DFT results

formula; system; functional; remark; site-to-site standard deviation of the initial-state oxygen 1s core-level shift [eV]; minimum initial-state O 1s binding energy shift relative to the mean [eV]; largest upward shift of the O 1s core-level binding energy from its site-averaged value (initial-state model) [eV]
amorphous In-Ga-O with In:Ga = 3:1; 108 O atoms, quenched, defect-free, sample ID 8; r²SCAN; "not checked against measurements; a learned potential made the glass"; 0.32; -0.88; 0.66